compound  space group  case  functional  remark  result
Sn₂InAg₅  I4/mmm  Cd_In center, 1 in every 4 substituted  r2SCAN  -  average DOS within approximately ±0.4 eV of the Fermi level 0.296 states/eV per atom
CuPdCa₂P₂  P6̄m2  -  r2SCAN  -  average DOS within approximately ±0.4 eV of the Fermi level 0.307 states/eV per atom
Al₂Co  P4/mmm  Pb_Al center, 1 in every 16 substituted  r2SCAN+SOC  -  average DOS within approximately ±0.4 eV of the Fermi level 0.440 states/eV per atom
ZnAu₉Mg₂  P4/mmm  Hg_Au center (site 1 of 4), 1 in every 18 substituted  PBEsol  doubtful  average DOS within approximately ±0.4 eV of the Fermi level 0.294 states/eV per atom
NiPdTi₂Si₄  Pm  -  optPBE-vdW  -  average DOS within approximately ±0.4 eV of the Fermi level 0.439 states/eV per atom
VTi₃Ge₄Si₄  C2  -  LDA  -  average DOS within approximately ±0.4 eV of the Fermi level 0.356 states/eV per atom
Sc₅Te₃  P6₃/mcm  Zr_Sc center (8-fold site), Zr doping level: 10%  HSE06  -  average DOS within approximately ±0.4 eV of the Fermi level 0.582 states/eV per atom
Ir₃Ca₅O₁₂  P6̄2m  Sr_Ca center (6-fold site), 1 in every 10 substituted  r2SCAN  -  average DOS within approximately ±0.4 eV of the Fermi level 0.514 states/eV per atom
Pd₂Te₃  P3̄m1  neutral V_Pd center (7-fold site), supercell size: 30 atoms  r2SCAN+rVV10  -  average DOS within approximately ±0.4 eV of the Fermi level 0.501 states/eV per atom
RuNi₇  P6̄m2  -  PBEsol+SOC  -  average DOS within approximately ±0.4 eV of the Fermi level 1.678 states/eV per atom; maximum atom-resolved spin moment 0.804 Bohr magnetons; magnitude of the largest atomic orbital magnetic moment 0.063 Bohr magnetons
L1₁-ordered CuPt  -  Cr_Cu center, 1 in every 16 substituted  PBEsol  -  average DOS within approximately ±0.4 eV of the Fermi level 0.580 states/eV per atom; spin polarisation in the vicinity of the Fermi level 11.94 %; maximum atom-resolved spin moment 2.811 Bohr magnetons
AgNiCa₂C  P4/mmm  -  rev-vdW-DF2  -  average DOS within approximately ±0.4 eV of the Fermi level 0.398 states/eV per atom
IrRhSrGe₂  I4̄m2  -  rev-vdW-DF2  -  average DOS within approximately ±0.4 eV of the Fermi level 0.310 states/eV per atom
WP2  C2/m  Ag substituting for W, 16.7% Ag  PBEsol  -  average DOS within approximately ±0.4 eV of the Fermi level 0.343 states/eV per atom
NbTi₂Ge₂  P4/mbm  neutral V_Nb center, supercell size: 40 atoms  GAM  -  average DOS within approximately ±0.4 eV of the Fermi level 0.585 states/eV per atom
In₃CuRh₂La₃  P31m  -  N12  -  average DOS within approximately ±0.4 eV of the Fermi level 0.692 states/eV per atom